{"compound": "Cd4HgSe2Te3", "space_group": "Cm", "system": "bismuth incorporated on the tellurium sublattice (Bi_{Te}) (site 2 of 3), 1 of 9 replaced", "method": "r2SCAN+D3(BJ)-ATM", "remark": "doubtful: the moment doesn't fit the electron count, so bands are partly filled on this k-mesh", "net μ_spin per cell [Bohr magnetons]": 0.556, "largest local spin magnetic moment μ_spin [Bohr magnetons]": 0.110}
{"compound": "AuCuIn", "space_group": "I4mm", "system": "tin incorporated on the indium sublattice (Sn_{In}), dopant: Sn, 11.1%", "method": "DFT (r2SCAN)", "unit-cell parameter a [Å]": 3.476, "c-axis lattice parameter [Å]": 8.518, "average bond length at the dopant site (10 nearest neighbors) [Å]": 2.852, "relative change in volume per atom [%]": 0.437}
{"compound": "YScGe2", "space_group": "Pmc2_1", "system": "(110) surface plane, 9.4 Å thick layer", "method": "hybrid DFT (HSE06)", "remark": "doubtful: it includes the strain energy of another functional's geometry", "surface formation energy [J/m^2]": 1.3}
{"compound": "BaCaGa2Si2", "space_group": "P6_3/mmc", "system": "neutral silicon vacancy (V_{Si}), 36-atom supercell, referenced to the pure elements", "method": "rev-vdW-DF2", "remark": "doubtful: it includes the strain energy of another functional's geometry", "defect formation enthalpy ΔH_f [eV]": 1.4}
{"compound": "Mg14ZnSi", "space_group": "P-6m2", "system": "neutral Mg vacancy (next to 10 Mg, 1 Si and 1 Zn), 32-atom cell", "method": "AM05", "electronic DOS in a window of about ±0.4 eV centered on the Fermi energy [states/eV per atom]": 0.409}
{"compound": "LiSn2BiSe4", "space_group": "P2/m", "system": "Hf substituting for Bi, 1 in 4", "method": "DFT (PBEsol)", "computed highest occupied to lowest unoccupied eigenvalue gap [eV]": 0.000}
{"compound": "La3NiInS7", "space_group": "P6_3", "method": "hybrid DFT (HSE06)", "remark": "not the ground state", "computed widest DOS gap near the Fermi level E_F [eV]": 2.668, "computed highest occupied to lowest unoccupied eigenvalue gap [eV]": 2.668, "largest local spin magnetic moment μ_spin [Bohr magnetons]": 1.516}
{"compound": "Pd3In2S2", "space_group": "R-3m", "system": "nitrogen incorporated on the sulfur sublattice (N_{S}), 1 of 8 replaced", "method": "hybrid DFT (HSE06)", "electronic DOS in a window of about ±0.4 eV centered on the Fermi energy [states/eV per atom]": 0.302}
{"compound": "Ge4S2SeTe", "space_group": "R3m", "system": "(11-20) surface plane, 7.8 Å thick layer", "method": "HSEsol", "remark": "doubtful: it includes the strain energy of another functional's geometry", "surface formation energy [J/m^2]": 0.2}
{"compound": "Fe6Cr2MoMn3", "space_group": "Immm", "method": "PBEsol+DMFT", "largest long-lived d-shell local moment in the paramagnetic state [Bohr magnetons]": 2.795, "largest instantaneous d-electron local moment [Bohr magnetons]": 3.155}
{"compound": "Co3Se4O10Cl2", "space_group": "C2/m", "system": "gallium incorporated on the cobalt sublattice (Ga_{Co}) (site 1 of 2), 1 of 6 replaced", "method": "r2SCAN+rVV10", "net μ_spin per cell [Bohr magnetons]": 14, "largest local spin magnetic moment μ_spin [Bohr magnetons]": 2.589}
{"compound": "La2NiPtO6", "space_group": "P21/c", "system": "(010) surface, 5.7 Å film", "method": "HSE12s", "largest local spin magnetic moment μ_spin [Bohr magnetons]": 1.063}